Computed values

* Ti(CH3)2Cp2 adsorbed on Al-terminated Al3Ti(110) precovered with 2.7 CH3CH(CH2)CH3 per nm², 1.87 nm² cell: optB88-vdW//rev-vdW-DF2 (remark: the same calculation in rev-vdW-DF2 missed its lab check on clean surfaces; the program warned about an electronic state; an adsorbed state may be short-lived; it may split as it lands) Ead (negative = bound) -1.21 eV
* InMe2(OiPr) adsorbed on hydroxylated α-Al2O3(0001), with 15.3 bridging OH per nm², non-dissociative adsorption, θ = 0.73 nm⁻²: rev-vdW-DF2//r2SCAN+rVV10 (remark: not checked against measurements; counts from the monomer, though the vapour can be largely dimers) energy of adsorption, negative when adsorption is favorable -1.77 eV
* CH3C(CH2)OH adsorbed on the Co/Si-terminated CoSi2(110) surface: r2SCAN+rVV10//rev-vdW-DF2 (remark: the same calculation in rev-vdW-DF2 missed its lab check) Ead (negative = bound) -1.51 eV, formation energy (gas-phase references: CH4, H2O, H2) 2.22 eV
* Si2H6 adsorbed on Mo(110) precovered with 10.7 O per nm², 1.12 nm² cell: optB88-vdW//rev-vdW-DF2 (remark: the same calculation in rev-vdW-DF2 missed its lab check on clean surfaces; the layer rearranges into a higher form than its reference, and a lower one may exist; an adsorbate has partly split; an adsorbed state may be short-lived; it may split as it lands; the layer has a lower arrangement that the search missed) Ead (negative = bound) -0.91 eV
* Hf(NEtMe)4 adsorbed on β-Si3N4(0001) with 6.0 OH and 6.0 NH per nm², non-dissociative adsorption, θ = 0.67 nm⁻²: rev-vdW-DF2//r2SCAN+rVV10 (remark: not checked against measurements; the surface is metastable, as it has a lower form; at best metastable, as a reacted form is lower in r2SCAN+rVV10) energy of adsorption, negative when adsorption is favorable -0.93 eV
* Si2Cl6 on clean Ta(110), non-dissociative adsorption, θ = 0.81 nm⁻²: vdW-DF2 (remark: the same calculation in r2SCAN+rVV10 missed its lab check; at best metastable, as a reacted form is lower in r2SCAN+rVV10) energy of adsorption, negative when adsorption is favorable -0.41 eV
* HF on clean W(110), non-dissociative adsorption, θ = 0.88 nm⁻²: r2SCAN+rVV10 in VASP (remark: this method missed its lab check; at best metastable, as a reacted form is lower in r2SCAN+rVV10) energy of adsorption, negative when adsorption is favorable -0.42 eV
* Cl2 on AlN(0001) terminated by a 3:1 mix of NH2 and NH3 on the top Al atoms, non-dissociative adsorption, θ = 1.00 nm⁻²: ωB97M-V//r2SCAN+rVV10 (remark: not checked against measurements; the slab has an unscreened polarization field) energy of adsorption, negative when adsorption is favorable -0.17 eV
* O atom adsorbed on the clean Ti(0001) surface, adsorbate loading of 0.84 per nm²: RPBE (remark: the same calculation in r2SCAN+rVV10 missed its lab check; the slab's magnetism is unchecked) energy of adsorption, negative when adsorption is favorable -8.43 eV, adsorption energy relative to ½ O2 -5.53 eV
* benzotriazole adsorbed on amorphous SiO2 with 4.1 Si-CH3 per nm², coverage 0.69 per nm², intact: rev-vdW-DF2//r2SCAN+rVV10 (remark: not checked against measurements; one small patch, and a learned potential made the glass) energy of adsorption, negative when adsorption is favorable -0.76 eV
* atomic F adsorbed on chlorinated monoclinic HfO2(-111), with 2.3 terminal Cl and 6.9 bridging Cl per nm², adsorbate loading of 0.76 per nm²: r2SCAN+rVV10 (remark: not checked against measurements) energy of adsorption, negative when adsorption is favorable -3.25 eV, adsorption energy relative to ½ F2 -2.39 eV
* PH3 adsorbed on Ir(111), with a quarter layer of O in fcc hollows (2×2), coverage 0.98 per nm², intact: rev-vdW-DF2 (remark: not checked against measurements; at best metastable, as a reacted form is lower in r2SCAN+rVV10) energy of adsorption, negative when adsorption is favorable -2.05 eV
* HF adsorbed on diamond(100)-(2×1), with one H on each dimer atom, coverage 0.99 per nm², intact: CCSD(T)-corrected RPA+rSE//r2SCAN+rVV10 (remark: not checked against measurements) energy of adsorption, negative when adsorption is favorable -0.07 eV
* CH2CHI/Cu(111) adsorption system: optB88-vdW//rev-vdW-DF2 (remark: the same calculation in rev-vdW-DF2 missed its lab check) Ead (negative = bound) -0.64 eV, formation energy (gas-phase references: CH4, HI, H2) 2.17 eV
* HfCl4 on clean NiAl(110), non-dissociative adsorption, θ = 1.08 nm⁻²: rev-vdW-DF2 (remark: the same calculation in r2SCAN+rVV10 missed its lab check) energy of adsorption, negative when adsorption is favorable -1.40 eV
* trimethylaluminum (TMA) adsorbed on clean TiN(100), non-dissociative adsorption, θ = 0.86 nm⁻²: RPA@PBEsol//r2SCAN+rVV10 (remark: not checked against measurements; counts from the monomer, though the vapour can be largely dimers) energy of adsorption, negative when adsorption is favorable -1.77 eV
* CHF3 adsorbed on the hydroxylated anatase TiO2 (001) surface (4.7 terminal OH nm⁻²), non-dissociative adsorption, θ = 0.78 nm⁻²: ωB97M-V//r2SCAN+rVV10 (remark: not checked against measurements; the real surface's reconstruction is left out) energy of adsorption, negative when adsorption is favorable -0.37 eV
* CO2 adsorbed at the bare (-111) face of monoclinic ZrO2, non-dissociative adsorption, θ = 0.75 nm⁻²: r2SCAN+rVV10 energy of adsorption, negative when adsorption is favorable -1.39 eV
* Al(CH3)Cl2/Ni(111) adsorption system: r2SCAN+rVV10//rev-vdW-DF2 (remark: the same calculation in rev-vdW-DF2 missed its lab check; a bond is so stretched that an adsorbate may be little more than its pieces; some starts fell apart, so it may be short-lived) Ead (negative = bound) -2.18 eV, formation energy w.r.t. Al(s) + CH4(g) + HCl(g) + H2(g) -3.73 eV
* Mo(CO)6 adsorbed on Si(111)-(1×1)-H with monolayer H termination of the top Si atoms, non-dissociative adsorption, θ = 0.87 nm⁻²: RPA@PBEsol//r2SCAN+rVV10 (remark: not checked against measurements) energy of adsorption, negative when adsorption is favorable -0.25 eV
* dmbd adsorbed on Al-terminated RuAl(100), dmbd: 2,3-dimethylbutadiene: optB88-vdW//rev-vdW-DF2 (remark: the same calculation in rev-vdW-DF2 missed its lab check) Ead (negative = bound) -2.09 eV, formation energy ΔEf with respect to gaseous CH4 and H2 3.66 eV
* Rh(EtCp)(chd) adsorbed on Rh(111) precovered with 10.2 H per nm², 1.57 nm² cell, chd: 1,3-cyclohexadiene: RPBE//rev-vdW-DF2 (remark: the same calculation in rev-vdW-DF2 missed its lab check on clean surfaces) Ead (negative = bound) 0.48 eV, adsorption energy relative to that on the clean surface (positive = destabilized) -0.07 eV
* Co(CH2CHCH2)(CO)3 adsorbed on the Al/Co-terminated CoAl(110) surface: RPBE//rev-vdW-DF2 (remark: the same calculation in rev-vdW-DF2 missed its lab check) Ead (negative = bound) 0.50 eV, formation energy w.r.t. Co(s) + CH4(g) + H2O(g) + H2(g) 10.12 eV
* adsorbed MoF5 on β-phase Mo2N(001) with a mixed Mo–N termination: r2SCAN+rVV10//rev-vdW-DF2 (remark: the same calculation in rev-vdW-DF2 missed its lab check; may include the slab's own magnetism) Ead (negative = bound) -6.39 eV, E_form (ref. Mo(s), HF(g), H2(g)) -7.24 eV
* atomic O adsorbed on bare tetragonal SrTiO3(001), SrO-ended, adsorbate loading of 0.83 per nm²: rev-vdW-DF2//r2SCAN+rVV10 (remark: not checked against measurements; the real surface's reconstruction is left out) energy of adsorption, negative when adsorption is favorable -3.33 eV, adsorption energy relative to ½ O2 -0.25 eV
* CF3COOH on bare θ-TaN(0001) with an Ta outermost layer, non-dissociative adsorption, θ = 1.12 nm⁻²: rev-vdW-DF2 (remark: the same calculation in r2SCAN+rVV10 missed its lab check; the surface is metastable, as it has a lower form; at best metastable, as a reacted form is lower in r2SCAN+rVV10) energy of adsorption, negative when adsorption is favorable -2.69 eV
* AlMe2Cl adsorbed on Ge(100)-(2×1), with one OH and one H on each dimer, and every OH on the same side of the row, non-dissociative adsorption, θ = 0.78 nm⁻²: ωB97M-V//r2SCAN+rVV10 (remark: not checked against measurements; counts from the monomer, though the vapour can be largely dimers) energy of adsorption, negative when adsorption is favorable -1.95 eV
* amorphous InGaZnO4 bearing 6.9 OH per nm², with adsorbed Mo(CO)6, non-dissociative adsorption, θ = 0.86 nm⁻²: HSE06-D3//r2SCAN+rVV10 (remark: not checked against measurements; one small patch, and a learned potential made the glass; the surface is metastable, as it has a lower form) energy of adsorption, negative when adsorption is favorable -0.80 eV
* SiH4/GaN(10-10)-(NH2,H) with one NH2 on every top Ga and one H on every top N, non-dissociative adsorption, θ = 1.01 nm⁻²: RPBE-D3//r2SCAN+rVV10 (remark: not checked against measurements) energy of adsorption, negative when adsorption is favorable -0.26 eV
* TiBr4 adsorbate on the Si termination of TiSi2(111) (C54 structure) with an existing titanium adlayer of 17.6 atoms nm⁻², surface cell area 1.36 nm²: rev-vdW-DF2 (remark: this method missed its lab check on clean surfaces; the program warned about an electronic state; it may split as it lands) Ead (negative = bound) -6.00 eV
* Hf(OtBu)4 adsorbed on Ru(0001), with a quarter layer of O in hcp hollows (2×2), non-dissociative adsorption, θ = 0.57 nm⁻²: rev-vdW-DF2 (remark: not checked against measurements; a bond of the surface opens) energy of adsorption, negative when adsorption is favorable -1.31 eV
* AlH3(N(CH3)3) adsorbed on Al/Sc-terminated Al3Sc(111) precovered with 10.3 Sc per nm², surface cell area 1.16 nm²: RPBE//rev-vdW-DF2 (remark: the same calculation in rev-vdW-DF2 missed its lab check on clean surfaces; it may split as it lands) Ead (negative = bound) -1.88 eV